Simulation summary

| Compound | Symmetry | Case | Theory | Remark | Electron affinity [eV] |
|---|---|---|---|---|---|
| ScSb₅Se₃Te₆ | Cm | free-standing 2D crystal, 1 layer | MS1 | doubtful | 4.32 |
| RaLi₂GeSe₄(100) slab | I4̄2m | 10.5 Å film | r2SCAN meta-GGA | - | 3.87 |
| Zn₃Hg₂S₂Te₃(010) slab | Imm2 | 4.2 Å film | MS0 | - | 3.53 |
| MgCN2 | - | (11-20) film, about 8 Å thick, with Cd for the outermost Mg | HSE06 hybrid DFT | - | 1.93 |
| TiSn2Pt2Se10 | C2/m | sheet, 2 layers | r2SCAN+D3(BJ) | - | 5.44 |
| Al₂SrGe₂O₈(112̄0) slab | P3̄ | 8.0 Å film | HSE06 hybrid DFT | - | 3.31 |
| AlGa₄AsSb₄(010) slab | Cm | 4.3 Å film | r2SCAN meta-GGA | - | 3.76 |
| PtSn₂Hf₂Se₁₀ | Cm | free-standing 2D crystal, 1 layer | rVV10 | - | 5.09 |
| wurtzite-derived Mg2SbN3 | Cmc21 | (100) surface, 15.4 Å film | DFT-LDA | - | 3.65 |
| SnPdSe₄ | P2/m | free-standing 2D crystal, 1 layer | r2SCAN+D3(BJ) | - | 5.21 |
| LiCsTeCl₆(112̄0) slab | P312 | 6.6 Å film | HSE06 hybrid DFT | - | 4.62 |
| Cs2Tl3Cl5 | C2/m | (010) surface, 6.8 Å film | HSE06 hybrid DFT | - | 1.49 |
| Al₃InP₂As₂(010) slab | Cm | 4.0 Å film | r2SCAN meta-GGA | - | 3.60 |
| HgK₂Cl₄(010) slab | C2/m | 8.3 Å film | WC | - | 3.23 |
| Hg₃STe₂(100) slab | Imm2 | 8.9 Å film | r2SCAN meta-GGA | - | 4.31 |
| HfMg₂O₄(110) slab | C2/m | 12.6 Å film | r2SCAN meta-GGA | - | 2.10 |
| TiBaF₆ | - | film with its surfaces parallel to the (112̄0) planes, about 7 Å thick, with H for the outermost F | N12-SX | - | 2.95 |
| orthorhombic SiP₂ | Pnma | free-standing 2D crystal, 1 layer | HISS | - | 3.86 |
| WTe₂ | - | point defect Se_{Te} in a sheet, 12.5% Se | HSE06 hybrid DFT | doubtful | 3.55 |
| CsNa2Bi | P-3m1 | (0001) surface, 11.4 Å film | r2SCAN+SOC | - | 1.36 |
| Cd4ZnTe5 | I-4 | (100) surface, 15.2 Å film | N12-SX | - | 3.78 |
| AlIn₂NP₂(010) slab | Imm2 | 3.9 Å film | DFT (PBEsol) | - | 3.95 |
| ZrSrSe₃(010) slab | Pnma | 3.9 Å film | vdW-DF-cx | - | 4.40 |
| AgOF | - | film with its surfaces parallel to the (010) planes, about 10 Å thick (on the ordered crystal's own axes) | r2SCAN meta-GGA | doubtful: the cell's symmetry or starting geometry may have kept it from a lower structure | 5.41 |